DFT results

We ran optB88-vdW//rev-vdW-DF2 on adsorbed SiH<sub>4</sub> → adsorbed SiH<sub>3</sub> + adsorbed H on Ni/Si-terminated NiSi(111) bearing 1.3 iPr-amd ligands per nm² (1.54 nm² cell, iPr-amd: N,N'-diisopropylacetamidinate) (remark: the same calculation in rev-vdW-DF2 missed its lab check on clean surfaces' barriers; any barrier to entering the layer is left out; no saddle was found on the path) and found that its E<sub>a</sub>,app along the proposed path (gas-phase reactant as reference) is -0.06 eV.